Simulation summary

1. CaO2 [I4/mmm, #139]: HSE theoretical smallest direct gap 5.049 eV
2. C14H24Sn2 [C2/m]: r2SCAN+rVV10+SOC theoretical smallest direct gap 4.874 eV
3. PbZn4S3Se2 [Imm2]: WC theoretical smallest direct gap 1.592 eV
4. Mg2Cd2ZnS5 [R3m, #160], using the Mg2Cd2ZnSe5 cell parameters: r²SCAN theoretical smallest direct gap 1.567 eV
5. C22H12S2 [P21], at 4 GPa: M06-SX theoretical smallest direct gap 2.107 eV
6. NaNCO [R3m]: LDA theoretical smallest direct gap 4.466 eV
7. Al3B4N7 [R3m, #160]: GGA-PBEsol theoretical smallest direct gap 3.816 eV
8. Ag2Bi2O2SSe [P4mm, #99]: evGW0@r2SCAN theoretical smallest direct gap 1.387 eV
9. CdAl2O4 [P21/m, #11], biaxially strained by +2% in the (001) plane: HSE theoretical smallest direct gap 4.319 eV
10. Tl2PbBr4 [C2/m], -3.6% uniaxial strain along [100]: HSE (remark: doubtful: the cell may not be fully relaxed) theoretical smallest direct gap 2.902 eV, uniaxial stress, positive in tension -0.247 GPa
11. thiourea (CH4N2S) phase VI, under 6 GPa pressure: rVV10 theoretical smallest direct gap 2.818 eV
12. NaSrLaBr6 [P3, #143]: evGW0@r2SCAN theoretical smallest direct gap 6.723 eV